crystal & space group & case & functional & magnetic moment [μB/atom] \\
\hline
FeCoGaSi & F-43m & (110) face, 3.9 Å slab & DFT-PBEsol & 0.53 \\